Computed values

CaScFe2Si2C (space group Cm) | DFT (r2SCAN) | Curie Weiss temperature -865 K
Ag$_{6}$AuF$_{12}$ (space group P$\bar{1}$, #2) | DFT (r2SCAN) | Curie Weiss temperature 154 K
AgCrF$_{4}$ (space group Cmmm, #65) | r²SCAN+U | Curie Weiss temperature 29 K
Sr$_{3}$PaV$_{2}$O$_{9}$ (space group P1, #1) | r²SCAN+U (remark: Some of its fitted couplings may be false, so none of these values can be relied on) | Curie Weiss temperature 123 K